Cu4 Hf1 Zn4 in I4/mmm, #139 / HSE06 / DOS within ~0.4 eV of EF 0.268 states/eV per atom
C3 Mo1 Nb1 Ta4 in P3m1, #156, neutral vacant Ta site (VTa) (site 1 of 4), 36-atom cell / OFR2 / DOS within ~0.4 eV of EF 0.389 states/eV per atom
In1 Ti1 Zr2 in P4/mmm, #123 / GAM / DOS within ~0.4 eV of EF 1.185 states/eV per atom
Ag1 Al6 Ni1 Ti4 in Imm2, #44 / HISS / DOS within ~0.4 eV of EF 0.426 states/eV per atom
perovskite LaNiO₃ in R-3c, #167, Li dopant on a Ni site (LiNi), 1 in 8 / r2SCAN / DOS within ~0.4 eV of EF 0.099 states/eV per atom / spin polarization around the Fermi energy 69.69 % / total spin moment per cell 5 Bohr magnetons / maximum atom-resolved spin moment 1.055 Bohr magnetons
Cu1 La4 O7 in C2/m, #12 / HSE06 / DOS within ~0.4 eV of EF 0.043 states/eV per atom
Co1 Ge1 Ti1 in P31m, #157, Ga dopant on a Ge site (GaGe) (next to 6 Co and 3 Ti), 1 in 9 / N12 / DOS within ~0.4 eV of EF 0.824 states/eV per atom / spin polarization around the Fermi energy 1.02 % / total spin moment per cell 0.508 Bohr magnetons / maximum atom-resolved spin moment 0.067 Bohr magnetons
Nb2 O6 Sr1 Ta2 in P4/mmm, #123, Ti dopant on a Ta site (TiTa), 1 in 6 / r²SCAN+D3(BJ) / DOS within ~0.4 eV of EF 0.214 states/eV per atom